Computed values

r2SCAN+U run on MgNi4O8 in R-3m, at 600 K finished: intragrain lattice thermal conductivity along a for a grain size of 100 nm = 12 W m⁻¹ K⁻¹, κ_L along b in a single 100 nm grain = 12 W m⁻¹ K⁻¹, intragranular κ_lat along the c axis (grain size 100 nm) = 4.0 W m⁻¹ K⁻¹
r2SCAN+U run on VO(SeO3) in P2_1/c, No. 14, temp. 300 K finished: intragrain lattice thermal conductivity along a for a grain size of 100 nm = 1.8 W m⁻¹ K⁻¹, κ_L along b in a single 100 nm grain = 3.0 W m⁻¹ K⁻¹, intragranular κ_lat along the c axis (grain size 100 nm) = 3.5 W m⁻¹ K⁻¹
r²SCAN run on Sr2ZrSnO6 in P2_1/c, No. 14, temp. 300 K finished: intragrain lattice thermal conductivity along a for a grain size of 100 nm = 3.1 W m⁻¹ K⁻¹, κ_L along b in a single 100 nm grain = 3.1 W m⁻¹ K⁻¹, intragranular κ_lat along the c axis (grain size 100 nm) = 3.1 W m⁻¹ K⁻¹
r²SCAN run on TiO2(B), temp. 600 K finished: intragrain lattice thermal conductivity along a for a grain size of 100 nm = 3.2 W m⁻¹ K⁻¹, κ_L along b in a single 100 nm grain = 4.5 W m⁻¹ K⁻¹, intragranular κ_lat along the c axis (grain size 100 nm) = 3.2 W m⁻¹ K⁻¹
r2SCAN+rVV10 run on Ag3Hg2In3Te8 in P-4, at 300 K finished: intragrain lattice thermal conductivity along a for a grain size of 100 nm = 0.53 W m⁻¹ K⁻¹, κ_L along b in a single 100 nm grain = 0.53 W m⁻¹ K⁻¹, intragranular κ_lat along the c axis (grain size 100 nm) = 0.42 W m⁻¹ K⁻¹
r²SCAN run on 9R perovskite BaSiO3, temp. 300 K finished: intragrain lattice thermal conductivity along a for a grain size of 100 nm = 2.7 W m⁻¹ K⁻¹, κ_L along b in a single 100 nm grain = 2.7 W m⁻¹ K⁻¹, intragranular κ_lat along the c axis (grain size 100 nm) = 4.2 W m⁻¹ K⁻¹
r2SCAN+U run on LiU3O8 in Amm2, No. 38, temp. 300 K finished: intragrain lattice thermal conductivity along a for a grain size of 100 nm = 7.5 W m⁻¹ K⁻¹, κ_L along b in a single 100 nm grain = 2.5 W m⁻¹ K⁻¹, intragranular κ_lat along the c axis (grain size 100 nm) = 2.9 W m⁻¹ K⁻¹
r²SCAN run on LiBaAgGeS4 in I-4, No. 82, temp. 300 K finished: intragrain lattice thermal conductivity along a for a grain size of 100 nm = 0.85 W m⁻¹ K⁻¹, κ_L along b in a single 100 nm grain = 0.85 W m⁻¹ K⁻¹, intragranular κ_lat along the c axis (grain size 100 nm) = 0.71 W m⁻¹ K⁻¹
r2SCAN+U run on AgNi(SO4)2 in P-1, No. 2, temp. 300 K finished: intragrain lattice thermal conductivity along a for a grain size of 100 nm = 1.2 W m⁻¹ K⁻¹, κ_L along b in a single 100 nm grain = 1.1 W m⁻¹ K⁻¹, intragranular κ_lat along the c axis (grain size 100 nm) = 0.79 W m⁻¹ K⁻¹
r2SCAN+rVV10 run on Sb4Te3 in R-3m, No. 166, temp. 300 K (remark: metallic, and in good metals electrons carry most of the heat; the lattice part leaves out scattering by electrons, so may be too high) finished: intragrain lattice thermal conductivity along a for a grain size of 100 nm = 1.8 W m⁻¹ K⁻¹, κ_L along b in a single 100 nm grain = 1.8 W m⁻¹ K⁻¹, intragranular κ_lat along the c axis (grain size 100 nm) = 0.49 W m⁻¹ K⁻¹
r²SCAN run on CuAlTeSe in Cc, No. 9, temp. 300 K finished: intragrain lattice thermal conductivity along a for a grain size of 100 nm = 2.9 W m⁻¹ K⁻¹, κ_L along b in a single 100 nm grain = 2.8 W m⁻¹ K⁻¹, intragranular κ_lat along the c axis (grain size 100 nm) = 3.0 W m⁻¹ K⁻¹
r2SCAN+rVV10 run on PtGeO4 in C2/m, No. 12, temp. 300 K finished: intragrain lattice thermal conductivity along a for a grain size of 100 nm = 8.8 W m⁻¹ K⁻¹, κ_L along b in a single 100 nm grain = 45 W m⁻¹ K⁻¹, intragranular κ_lat along the c axis (grain size 100 nm) = 29 W m⁻¹ K⁻¹